a single Ag atom adsorbed on Pt(111) at a biaxial strain of −3% was studied in r2SCAN+rVV10 (remark: the program warned about an electronic state), where its shortest interatomic distance to Pt at the top of the lowest hopping barrier equals 2.65 Å, its adatom height at the transition state of the easiest hop, relative to the clean surface's outermost atom equals 2.20 Å, its Bader charge at the saddle point for the most favorable hop equals 0.37 e and its magnitude of the Hirshfeld atomic spin population N↑ − N↓ of the adatom at the easiest hop's saddle point equals 0.00 μB.